Calculated properties

According to r2SCAN+rVV10, Ca2MgO2Br2 (I4/mmm) has an effective mass of electrons of 0.82 m0. According to DFT (r2SCAN), RuV2W (P4/mmm) has an interband ε2 at 0.5 eV of 118, an interband ε2 at 0.75 eV of 122, an interband ε2 at 1 eV of 52, an interband ε2 at 1.25 eV of 39, an interband ε2 at 1.5 eV of 34 and an interband ε2 at 2 eV of 32. According to DFT (r2SCAN), Al2Pd4ScY (P-6m2) has an energy width ΔE of the hyperbolic window of 0.00 eV and an average imaginary part of the interband relative permittivity (800–2500 nm) of 28. At the r2SCAN shifted to the HSE06 gap level, SrSO4 (I41/a) shows an energy at which direct absorption first reaches 1 per micrometre of 8.63 eV, a calculated E_onset − Eg of 0.66 eV, an energy at which direct absorption first reaches 10 per micrometre of 8.86 eV, a direct-transition absorption coefficient α(589 nm) of 0.00 per μm and an ideal solar cell efficiency η (thickness L = 0.5 μm, direct absorption) of 0.0 %. According to r2SCAN+rVV10, U2Se3S (C2/m) has a magnetic moment per atom of 0.00 Bohr magnetons per atom. According to DFT (r2SCAN), wurtzite-stannite CdCu2GeS4 has a number of electrons in occupied 3d states per Cu atom of 9.8, a centre of gravity of the occupied Cu 3d states with respect to the top of the valence band of -1.82 eV, a number of electrons in occupied 4d states per Cd atom of 10, a centre of gravity of the occupied Cd 4d states with respect to the top of the valence band of -9.01 eV, a number of electrons in occupied 4s states per Ge atom of 1.2 and a centre of gravity of the occupied Ge 4s states with respect to the top of the valence band of -10.97 eV. At the r2SCAN+rVV10 level, KRbTe2 (P-62m) shows an average volume of rubidium atoms by Bader partitioning of 31.2 Å³, an average volume of potassium atoms by Bader partitioning of 24.6 Å³ and an average volume of tellurium atoms by Bader partitioning of 56.4 Å³. At the DFT (r2SCAN) level, BaO6SrWZn (F-43m) shows a number of electrons in occupied 2p states per O atom of 5.1 and a centre of gravity of the occupied O 2p states with respect to the top of the valence band of -2.17 eV.